Calculated properties

Formula & Symmetry & Case & Method & Result \\
\hline
ScAlN$_{2}$ & Pmmn & [100] axis strained uniaxially by +1.5% & AM05 & energy relative to the unstrained cell 3.189 meV/atom; uniaxial stress, positive in tension 6.729 GPa \\
GaAl$_{3}$As$_{3}$Sb & P3m1 & -2.4% isotropic strain within the (0001) plane & GFN1-xTB (tight binding) & energy relative to the unstrained cell 11.33 meV/atom; mean in-plane stress, positive in tension -3.385 GPa \\